r²SCAN+rVV10 predicts that one Ni atom on suspended single-layer 1T-ZrS2 with a closest-spaced pair of V_S, one per face (at the highest point of the minimum-energy path through the sheet) (remark: the spin state depends on the k-mesh) has a Hirshfeld moment of Ni of 0.00 μB and a net spin moment of 2 μB. r²SCAN+rVV10 gives Ni/1T-HfSe2 monolayer with one upper-face Se monovacancy (one Ni atom, no substrate) (at the highest point of the minimum-energy path through the sheet) (remark: the spin state depends on the k-mesh) a Hirshfeld moment of Ni of 0.74 μB and a net spin moment of 0 μB. r²SCAN+rVV10 gives one Ni atom on free-standing graphene with a divacancy whose 4 rim atoms are replaced by O (where it lands) (remark: the spin state depends on the k-mesh) a Hirshfeld moment of Ni of 0.91 μB and a net spin moment of 1 μB.